Calculated properties

Formula & Space group & System & Functional & Remark & Result & lab value \\
\hline
PbSn3Se4 & P21/m & - & Boltzmann equation in r2SCAN+rVV10 & - & wave-like tunneling fraction of the lattice thermal conductivity at 300 K from the Boltzmann transport equation with r2SCAN 9.21 %; ⟨Γ/ω⟩ (phonon BTE, r2SCAN, 300 K) 2.16 %; average lattice thermal conductivity at 300 K from the Boltzmann transport equation with r2SCAN 1.26 W/(m·K) & - \\
cubic scandium dodecaboride(110) slab & - & - & r²SCAN & - & workfunction 4.00 eV & - \\
AgSr$_{3}$HClF$_{3}$(107) slab & Imm2 & - & r²SCAN & may be polar & surface energy per unit area 0.43 J/m^2 & - \\
HfO2 & I41/amd & temperature: 300 & Boltzmann equation in PET-MAD, on a structure that the potential relaxed and DFT didn't & - & average phonon thermal conductivity at 300 K from Boltzmann transport with an ML potential 13.24 W/(m·K); largest eigenvalue of the κ$_{l}$ tensor at 300 K (MLIP + BTE) 16.06 W/(m·K); lattice contribution to the thermal conductivity at 300 K, minimized over direction (Boltzmann equation, ML interatomic potential) 7.58 W/(m·K); κ$_{L}$ anisotropy (max/min) at 300 K from the phonon BTE with an ML potential 2.12; κ$_{L}$,avg (300 K, isotopically pure, BTE, MLIP) 13.28 W/(m·K); MLIP-BTE average phonon linewidth normalized by frequency at 300 K 1.65 % & HfO2 (phase not stated): thermal conductivity 1.7 W/(m K) (298 K, typical insulator ceramic, specific gravity 9.0) \\
Sc8Sb2TeSeI8 & P2/m & - & r²SCAN & - & average volume per atom 31.0 Å³/atom & - \\
Fe$_{3}$O$_{4}$ (triiron tetraoxide) & P4$_{1}$ & - & r2SCAN+U with independent particles and r2SCAN+U's gap, at long wavelengths & - & zero-frequency birefringence at the independent-particle level 0.037; independent-particle refractive index in the long-wavelength limit 2.49 & Fe3O4 (magnetite, Fd-3m): refractive index 2.42 (visible) \\
β-lead(II) tellurite & - & - & r²SCAN & - & clamped-ion permittivity ε$_{∞}$ computed with the r2SCAN functional 4.94 & - \\
Al$_{6}$Tl$_{8}$Si$_{6}$O$_{24}$ClF & P23 & - & r²SCAN & - & ρ 4.91 g/cm3; ΔE vs. competing phases 27 meV/atom; crystal binding energy relative to isolated atoms 5.55 eV/atom & - \\
Ba2Ni2Cu & Cmce & - & r²SCAN & - & bulk modulus 38 GPa & - \\
AlMg$_{30}$CuO$_{32}$ & P4/mmm & - & HSE06 & - & magnetization M 0.00 μB per atom & - \\
TiSi39C40 & Pm & (20-1) surface & r²SCAN & may be polar & surface energy per unit area 3.82 J/m^2 & - \\
ThPt$_{2}$Se$_{4}$ & Cc & - & r2SCAN+rVV10 & - & average volume per atom 23.9 Å³/atom & - \\
CaThP2 & R-3m & wavelength: 248 & HSE06 with independent particles & - & optical absorption coefficient at 248 nm (HSE06 bands) 99.35 per μm; independent-particle optical dielectric constant from the HSE06 band structure 10.42 & - \\
HfEr$_{2}$S$_{5}$ & C2/m & - & r2SCAN+rVV10 & - & ΔE$_{f}$ -2.15 eV/atom & - \\
Zn$_{3}$MgSb$_{4}$ & P2$_{1}$ & temperature: 900, bands: hse06, carriers: holes, doping: 19 & strained cells' levels (r2SCAN, without spin-orbit coupling) & - & deformation potential E$_{def}$ of the valence band 1.7 eV & - \\
Co$_{5}$Ta$_{2}$Ti$_{3}$Li$_{3}$Ge$_{5}$ & R3m & temperature: 600, bands: hse06, doping: 21 & r2SCAN's bands fitted to HSE06's (with spin-orbit coupling) & - & bandgap of the input band structure (HSE06 with spin-orbit coupling, negative if the bands overlap) 1.67 eV & - \\